DFT results

At the r²SCAN level, Zr15VSi16 (Cm) (remark: the magnetic order is undecided) shows a maximum on-site magnetic moment of 0.66 μB, a μ_0M_s of 0.01 T and a magnitude of the spin polarization at the Fermi level of 15 %.

According to r2SCAN+rVV10, lanthanum vanadium copper antimonide (La16VCu15Sb32) (I-42m, #121) has a maximum on-site magnetic moment of 2.26 μB, a μ_0M_s of 0.00 T, a magnitude of the spin polarization at the Fermi level of 0.00 % and an energetic preference for ferromagnetism over the lowest-lying alternative ordering of -20 meV per magnetic atom.